Computed values

r2SCAN+rVV10 run on YBiAl2Se6 (space group Pm) finished: formation energy per atom = -1.12 eV per atom
r2SCAN+rVV10 with independent particles and r2SCAN+rVV10's gap, where absorption reaches 1 per μm run on K3Au3BiSb (space group R3m) finished: optical absorption edge taken at α = 1 μm⁻¹ = 1.08 eV
the Bethe-Salpeter equation (on r2SCAN's bands) run on Br2 Mo1 O2 (space group Cc, #9) finished: Bethe-Salpeter binding energy E_b of the first singlet exciton = 0.512 eV, ΔE_ST = 368.5 meV
r2SCAN meta-GGA run on O5 V2 (space group P-4m2, #115) finished: ρ = 3.43 g cm⁻³, energy relative to the most stable decomposition products = 14 meV atom⁻¹, atomization energy per atom = 5.83 eV per atom; vs measured: O5 V2 (orthorhombic, Pmmn): cohesive energy 3802 kJ/mol (atomization energy at 0 K); O5 V2 (α, Pmmn): density 3.4 g/cm³
r2SCAN meta-GGA run on Rb3RhH6 (space group P-3m1) finished: Raman scattering efficiency of the strongest peak in the 1800–2800 cm⁻¹ range = 31.7 10⁻⁹ per cm and steradian
r2SCAN meta-GGA run on B1 Cl1 O3 Sn2 (space group P321, #150) finished: formation energy per atom = -1.75 eV per atom
r2SCAN meta-GGA run on double perovskite Ba2LuSbO6 finished: m_h* along the heaviest direction = 2.73 m_e, splitting between the top two valence bands at the VBM = 0.00 eV, minimum interband spacing to the next-higher band over near-edge electron states = 0.94 eV, minimum VB1–VB2 splitting over states near the VBM = 0.00 eV, magnitude of the exchange splitting of the conduction band edge = 0.00 eV, depth of the highest opposite-spin valence state below the valence band maximum = 0.00 eV
HSE06 hybrid DFT run on Au1 Cl5 Cs2 Pd1 (space group P4/mmm, #123) finished: total magnetic moment per atom = 0.00 μB per atom
r2SCAN meta-GGA run on Ba2 K4 O1 Sb2 (space group I4/mmm, #139) finished: ρ = 3.83 g cm⁻³, energy relative to the most stable decomposition products = 5 meV atom⁻¹, atomization energy per atom = 2.91 eV per atom
r2SCAN+rVV10 run on Ba2CaLaSb3 (space group Cc) finished: volume per atom = 36.1 Å3/atom
r2SCANh run on I6 Rb1 Tl1 (space group Pmn21, #31) finished: total magnetic moment per atom = 0.00 μB per atom
GGA-PBE run on Ca2 In1 Li1 (space group Fm-3m, #225) finished: total magnetic moment per atom = 0.00 μB per atom